First-principles data

compound; case; method; remark; areal density of contacts from the film's Hf to the electrode's Pd [per nm²]; shortest length of contacts from the film's Hf to the electrode's Pd [Å]; mean length of contacts from the film's Hf to the electrode's Pd [Å]
shorted capacitor of polar (Pca21) Hf0.5Zr0.5O2 (001) on Ti-ended TiN(111) and under Pd(111); 8 cation planes thick, ordered alloy, rock-salt TiN and fcc Pd strained to fit the film, abrupt single-domain model, polarization counted from cubic fluorite, polarized toward the top interface, at the interface that the polarization points toward; r2SCAN+rVV10; "not checked against measurements; the top electrode is strained by up to 5.4%; the film reconstructed here"; 15.1; 2.77; 3.05